Computed values

PdTaSi (space group Pnma, #62) | DFT (r2SCAN) | volume 14.9 Å³ per atom
Y2FeCrO6 (space group P21/c), temperature: 300 | DFT (r2SCAN) (remark: without scattering by spins) | lattice thermal conductivity in its best direction at 300 K by the Boltzmann equation in r2SCAN 6.83 W/(m K) | mean lattice thermal conductivity with one isotope of each element at 300 K by the Boltzmann equation in r2SCAN 6.57 W/(m K) | lattice thermal conductivity along a at 300 K by the Boltzmann equation in r2SCAN 6.26 W/(m K) | lattice thermal conductivity along b at 300 K by the Boltzmann equation in r2SCAN 6.83 W/(m K) | lattice thermal conductivity along c at 300 K by the Boltzmann equation in r2SCAN 6.60 W/(m K)